First-principles data

ordered Ga0.5Al0.5P(1 0 0) slab (P-4m2, No. 115), 5.8 Å thick layer | PBEsol+D3 (remark: doubtful: it includes the strain energy of another functional's geometry) | surface energy γ 1.1 J/m^2